[rSCAN] Ge3Si3N8 (space group P-6), neutral Si-on-Ge antisite, 28-atom cell, from the pure elements (remark: doubtful: it includes the strain energy of another functional's geometry): defect formation energy = -2.4 eV